Relaxed structures from a DFT study of Li on Al's site next to interstitial H in AlN (P63mc)

They can include metastable forms, forms that only their symmetry keeps from distorting, and reference structures, such as a clean host or a free molecule. Many lattices were held, and may come from another functional. Learned potentials proposed many of the starting structures, and made any amorphous part.

A supercell with the defect (35 Al, 1 H, 1 Li and 36 N atoms, charge +1, net moment 2 μB), relaxed in r2SCAN:
73
Lattice="-7.7678 -2.6908 -4.9789 7.7678 2.6908 -4.9789 4.6607 -8.0725 4.9789" pbc="T T T"
N 1.575 -0.889 -8.078
N -1.55 -0.895 -7.996
Al 0.044 -1.822 -7.578
Li -1.522 -0.882 -5.834
N 0.191 -1.902 -5.664
N -1.555 -4.489 -5.573
N 1.557 -4.492 -5.58
N 4.656 -4.479 -5.577
N -3.172 -1.832 -5.611
N 3.113 -1.797 -5.577
N 4.661 0.896 -5.536
Al 1.536 -6.281 -4.993
Al 4.673 -6.265 -4.991
Al -3.102 -3.57 -4.98
Al -0.004 -3.639 -4.962
Al 3.107 -3.59 -4.982
Al 1.602 -0.869 -4.952
Al 4.67 -0.906 -4.979
Al 6.211 1.792 -4.956
H -1.673 -0.965 -3.939
N -4.664 -6.282 -3.084
N -1.557 -6.277 -3.085
N 1.529 -6.267 -3.104
N 4.675 -6.264 -3.098
N 7.771 -6.281 -3.073
N -3.105 -3.585 -3.075
N -0.004 -3.581 -3.077
N 3.104 -3.591 -3.085
N 6.215 -3.588 -3.085
N 1.556 -0.895 -3.068
N 4.661 -0.912 -3.093
N 7.769 -0.921 -3.104
N -1.554 -0.898 -2.931
Al 3.101 -7.123 -2.596
Al -3.108 -7.166 -2.491
Al -0.01 -7.175 -2.49
Al 6.215 -7.173 -2.498
Al -4.653 -4.491 -2.5
Al -1.56 -4.488 -2.493
Al 1.554 -4.483 -2.498
Al 4.663 -4.477 -2.497
Al 7.76 -4.49 -2.493
Al 0.035 -1.812 -2.453
Al 3.117 -1.803 -2.485
Al 6.211 -1.801 -2.493
Al 9.324 -1.796 -2.497
Al 4.612 0.869 -2.502
Al -3.149 -1.819 -2.447
N 3.105 -6.96 -0.684
N -1.557 -9.859 -0.589
N -0.007 -7.175 -0.592
N 6.216 -7.175 -0.594
N -1.555 -4.489 -0.6
N 1.552 -4.478 -0.601
N 4.661 -4.481 -0.596
N 7.761 -4.485 -0.599
N 10.874 -4.484 -0.561
N 0.002 -1.791 -0.56
N 3.113 -1.805 -0.593
Al 0.019 -8.974 0
Al -1.56 -6.28 -0.003
Al 1.505 -6.259 0.017
Al 4.706 -6.256 0.025
Al 7.765 -6.269 -0.001
Al -0.008 -3.599 -0.015
Al 3.107 -3.588 -0.001
Al 6.216 -3.585 -0.001
Al 1.576 -0.886 -0.016
N 1.554 -6.286 1.902
N 4.658 -6.28 1.908
N 7.753 -6.271 1.886
Al 6.215 -7.17 2.502
Al 3.106 -7.137 2.525

A supercell with the defect (35 Al, 1 H, 1 Li and 36 N atoms, charge +1, net moment 2 μB), relaxed in HSE06:
73
Lattice="-7.7678 -2.6908 -4.9789 7.7678 2.6908 -4.9789 4.6607 -8.0725 4.9789" pbc="T T T"
N 1.575 -0.889 -8.079
N -1.551 -0.895 -7.993
Al 0.043 -1.821 -7.597
Li -1.523 -0.881 -5.836
N 0.21 -1.909 -5.669
N -1.556 -4.485 -5.572
N 1.558 -4.492 -5.58
N 4.656 -4.48 -5.577
N -3.15 -1.819 -5.6
N 3.114 -1.798 -5.578
N 4.659 0.894 -5.534
Al 1.536 -6.28 -4.996
Al 4.676 -6.265 -4.993
Al -0.003 -3.653 -4.96
Al -3.104 -3.558 -4.985
Al 3.107 -3.59 -4.982
Al 4.671 -0.909 -4.976
Al 6.208 1.79 -4.957
Al 1.619 -0.863 -4.945
H -1.724 -0.996 -3.94
N -4.664 -6.283 -3.084
N -1.557 -6.278 -3.085
N 1.529 -6.266 -3.105
N 4.675 -6.264 -3.098
N 7.771 -6.282 -3.071
N -3.105 -3.585 -3.075
N -0.004 -3.581 -3.077
N 3.104 -3.592 -3.085
N 6.215 -3.588 -3.085
N 1.555 -0.895 -3.066
N 4.66 -0.913 -3.091
N 7.769 -0.922 -3.105
N -1.557 -0.899 -2.94
Al 3.101 -7.125 -2.616
Al -3.108 -7.165 -2.49
Al -0.011 -7.177 -2.49
Al 6.215 -7.173 -2.501
Al -4.652 -4.491 -2.502
Al -1.562 -4.488 -2.493
Al 1.554 -4.482 -2.497
Al 4.663 -4.476 -2.498
Al 7.758 -4.492 -2.493
Al 0.032 -1.811 -2.453
Al 3.118 -1.804 -2.481
Al 6.21 -1.8 -2.493
Al 9.324 -1.796 -2.498
Al 4.607 0.865 -2.484
Al -3.151 -1.822 -2.443
N 3.109 -6.937 -0.69
N -1.556 -9.858 -0.587
N -0.007 -7.177 -0.591
N 6.215 -7.175 -0.593
N -1.554 -4.49 -0.599
N 1.552 -4.478 -0.601
N 4.661 -4.479 -0.596
N 7.759 -4.485 -0.598
N 10.873 -4.487 -0.559
N 0 -1.79 -0.559
N 3.113 -1.804 -0.591
Al 0.03 -8.982 -0.003
Al -1.56 -6.282 -0.004
Al 1.492 -6.25 0.02
Al 7.768 -6.267 0.002
Al 4.719 -6.243 0.032
Al -0.008 -3.6 -0.018
Al 3.106 -3.585 -0.002
Al 6.214 -3.582 -0.002
Al 1.579 -0.885 -0.017
N 1.554 -6.287 1.902
N 4.657 -6.281 1.91
N 7.752 -6.272 1.888
Al 6.217 -7.169 2.507
Al 3.105 -7.14 2.525

A supercell with the defect (35 Al, 1 H, 1 Li and 36 N atoms, charge +1, net moment 2 μB), relaxed in PBEsol:
73
Lattice="-7.7678 -2.6908 -4.9789 7.7678 2.6908 -4.9789 4.6607 -8.0725 4.9789" pbc="T T T"
N 1.577 -0.886 -8.078
N -1.551 -0.895 -7.999
Al 0.049 -1.819 -7.536
Li -1.551 -0.896 -5.859
N -1.551 -4.492 -5.571
N 1.556 -4.489 -5.574
N 4.658 -4.477 -5.577
N -3.233 -1.869 -5.641
N 0.13 -1.869 -5.642
N 3.114 -1.794 -5.574
N 4.665 0.899 -5.538
Al 1.538 -6.278 -4.987
Al 4.667 -6.26 -4.987
Al -3.098 -3.605 -4.969
Al -0.005 -3.605 -4.967
Al 3.105 -3.587 -4.982
Al 1.569 -0.884 -4.968
Al 4.668 -0.905 -4.988
Al 6.217 1.797 -4.952
H -1.557 -0.897 -3.96
N -4.662 -6.28 -3.082
N -1.554 -6.276 -3.083
N 1.532 -6.269 -3.098
N 4.679 -6.264 -3.096
N 7.774 -6.278 -3.073
N -3.102 -3.586 -3.074
N -0.001 -3.583 -3.073
N 3.106 -3.593 -3.083
N 6.215 -3.588 -3.084
N 1.557 -0.896 -3.072
N 4.662 -0.918 -3.097
N 7.769 -0.918 -3.097
N -1.551 -0.895 -2.933
Al 3.107 -7.119 -2.555
Al 4.615 0.871 -2.554
Al -3.106 -7.168 -2.494
Al -0.008 -7.172 -2.49
Al 6.215 -7.174 -2.494
Al -4.656 -4.491 -2.494
Al -1.552 -4.488 -2.492
Al 1.555 -4.484 -2.496
Al 4.663 -4.478 -2.492
Al 7.763 -4.483 -2.492
Al -3.139 -1.814 -2.454
Al 0.037 -1.811 -2.455
Al 3.112 -1.803 -2.494
Al 6.216 -1.801 -2.491
Al 9.324 -1.794 -2.492
N 3.104 -7.024 -0.663
N -1.559 -9.86 -0.595
N -0.007 -7.171 -0.591
N 6.217 -7.176 -0.595
N -1.552 -4.486 -0.599
N 1.554 -4.481 -0.597
N 4.666 -4.481 -0.592
N 7.765 -4.484 -0.598
N 10.877 -4.481 -0.561
N 0.004 -1.791 -0.561
N 3.111 -1.806 -0.597
Al -0.007 -8.956 0.011
Al -1.56 -6.276 -0.003
Al 1.534 -6.279 0.014
Al 4.678 -6.276 0.01
Al 7.761 -6.27 -0.012
Al -0.006 -3.597 -0.008
Al 3.112 -3.599 0.002
Al 6.22 -3.59 0.001
Al 1.572 -0.888 -0.011
N 1.555 -6.281 1.906
N 4.658 -6.278 1.904
N 7.749 -6.268 1.881
Al 6.211 -7.172 2.489
Al 3.108 -7.134 2.524

A supercell with the defect (35 Al, 1 H, 1 Li and 36 N atoms, charge +1, net moment 2 μB), relaxed in RPBE:
73
Lattice="-7.7678 -2.6908 -4.9789 7.7678 2.6908 -4.9789 4.6607 -8.0725 4.9789" pbc="T T T"
N 1.576 -0.886 -8.077
N -1.551 -0.895 -7.998
Al 0.049 -1.819 -7.537
Li -1.551 -0.896 -5.853
N -1.551 -4.491 -5.571
N 1.556 -4.489 -5.574
N 4.658 -4.477 -5.577
N -3.232 -1.868 -5.638
N 0.129 -1.868 -5.639
N 3.114 -1.794 -5.574
N 4.666 0.9 -5.539
Al 1.539 -6.278 -4.988
Al 4.667 -6.261 -4.988
Al -3.098 -3.607 -4.968
Al -0.005 -3.607 -4.967
Al 3.106 -3.587 -4.982
Al 1.571 -0.883 -4.967
Al 4.668 -0.906 -4.989
Al 6.217 1.796 -4.951
H -1.558 -0.898 -3.96
N -4.662 -6.28 -3.082
N -1.555 -6.276 -3.083
N 1.533 -6.269 -3.097
N 4.679 -6.264 -3.096
N 7.774 -6.278 -3.073
N -3.102 -3.585 -3.074
N -0.001 -3.583 -3.074
N 3.106 -3.592 -3.083
N 6.215 -3.587 -3.084
N 1.556 -0.895 -3.072
N 4.662 -0.917 -3.096
N 7.769 -0.917 -3.096
N -1.551 -0.895 -2.942
Al 3.107 -7.12 -2.557
Al 4.615 0.871 -2.554
Al -3.106 -7.168 -2.494
Al -0.008 -7.172 -2.49
Al 6.215 -7.173 -2.493
Al -4.656 -4.491 -2.494
Al -1.552 -4.489 -2.492
Al 1.555 -4.484 -2.496
Al 4.663 -4.477 -2.492
Al 7.763 -4.483 -2.492
Al -3.139 -1.814 -2.455
Al 0.037 -1.812 -2.456
Al 3.112 -1.803 -2.495
Al 6.216 -1.801 -2.491
Al 9.324 -1.794 -2.493
N 3.104 -7.025 -0.66
N -1.559 -9.86 -0.595
N -0.006 -7.172 -0.591
N 6.216 -7.176 -0.595
N -1.552 -4.486 -0.598
N 1.554 -4.481 -0.596
N 4.666 -4.481 -0.592
N 7.765 -4.484 -0.598
N 10.877 -4.483 -0.562
N 0.003 -1.791 -0.562
N 3.111 -1.805 -0.596
Al -0.009 -8.955 0.011
Al -1.56 -6.276 -0.003
Al 1.532 -6.277 0.014
Al 4.68 -6.274 0.011
Al 7.761 -6.27 -0.012
Al -0.006 -3.597 -0.009
Al 3.111 -3.598 0.002
Al 6.219 -3.59 0
Al 1.572 -0.888 -0.012
N 1.555 -6.282 1.906
N 4.658 -6.279 1.904
N 7.749 -6.268 1.882
Al 6.211 -7.172 2.489
Al 3.108 -7.134 2.523
